Calculated properties

Formula	Case	Functional	Electronic DOS in a window of about ±0.4 eV centered on the Fermi energy [states/eV per atom]
β′-Mg9Si5	Au_{Si} (site 3 of 3), site fraction 1/10	r2SCAN+rVV10	0.224